Calculated properties

Formula & Symmetry & System & Method & Remark & Result \\
\hline
SnCu$_{2}$Sb & Amm2 & - & mBEEF & - & computed band gap 0.00 eV \\
Hf3Co6B3Si2Ge & Fmm2 & -2.25% biaxial strain in the (001) plane & r2SCAN & - & lattice constant a 4.965 Å; lattice constant b 14.90 Å; lattice constant c 9.225 Å; density 10.22 g/cm³; mean distance to the nearest neighbour 2.191 Å; shortest distance from Hf to its first shell of neighbours 2.640 Å \\
Mo4Ag3 & Fmmm & - & EAM (force field) & doubtful: it relaxed to a cell whose proportions differ from the given one's by over 8% & lowest optical phonon at the zone centre (negative if imaginary) 31.00 cm⁻¹ \\
Zr$_{2}$Hf$_{3}$C$_{4}$N & R3m & with the lattice vectors of Hf$_{3}$V$_{2}$C$_{4}$N & HSE06 & - & density of states within about 0.2 eV of the Fermi level 0.121 states/eV per atom \\
CsNpAgS3 & Cmcm & - & PBEsol & - & density of states within about 0.4 eV of the Fermi level 0.993 states/eV per atom; spin polarisation near the Fermi level 100 %; largest spin moment on one atom 2.975 μB \\
Bi3SbSeTe5 & R3m & +1% biaxial strain in the (0001) plane & rev-vdW-DF2 & - & energy relative to the unstrained cell 1.290 meV/atom; mean in-plane stress, positive in tension 0.620 GPa \\
Cl & Cmce & at 1.5 GPa & HSE06+D3 & - & computed smallest direct gap 4.290 eV \\
double perovskite NbLa$_{2}$LiO$_{6}$ & - & uniaxial [001] strain of +1%, laterally clamped & PET-MAD-S 1.6+D3(BJ) (machine-learned potential) & - & energy relative to the unstrained cell 0.736 meV/atom; uniaxial stress, positive in tension 1.866 GPa \\
Tl$_{5}$HF$_{4}$ & C2/m & - & r2SCAN & - & density 8.657 g/cm³; mean distance to the nearest neighbour 2.722 Å; lattice constant a 12.94 Å; lattice constant b 3.910 Å; lattice constant c 9.582 Å; β of the conventional cell 119.6 ° \\
Zr8SiC3 & R-3m & at 8 GPa & MGGAC & - & density of states within about 0.4 eV of the Fermi level 0.493 states/eV per atom \\
Ga$_{4}$N$_{2}$PAs & Pmm2 & - & rev-vdW-DF2 & - & reflectance at 589 nm 31.06 %; refractive index at 589 nm 2.996; extinction coefficient at 589 nm 1.190; refractive index at 193 nm 1.545; extinction coefficient at 193 nm 1.861 \\
AgY$_{3}$O & P4/mbm & - & LAK & - & density of states within about 0.2 eV of the Fermi level 0.640 states/eV per atom \\
PdRbCsC$_{2}$ & P3m1 & - & r²SCAN+rVV10 & - & formation energy -0.06 eV per atom \\
Ga2ScB3N6 & P-62m & - & SCAN & - & computed band gap 1.06 eV \\
Au$_{5}$Mn$_{2}$ & C2/m & FM ordering & PBEsol & doubtful: two programs disagree under PBEsol & refractive index at 589 nm 2.362; refractive index at 193 nm 1.161 \\
Ta$_{2}$TiHfSi$_{4}$ & Pmmm & - & PBEsol & - & bulk modulus 162 GPa \\